compound & case & theory & remark & isotropic ⁶⁹Ga hyperfine coupling a [MHz] & axial ⁶⁹Ga hyperfine coupling b (A∥ = a + 2b) [MHz] \\
\hline
gallium nitride (GaN) & $\mathrm{Ga_{N}}$ defect, charge +2, spin 1, about C3v symmetry, nucleus: Ga with 4 Ga at 2.37 to 2.59 Å, part of the defect and with the most spin & DD-PBE0 on HSE06 geometries & the isotropic part lacks core polarization & -190 & -76.0 \\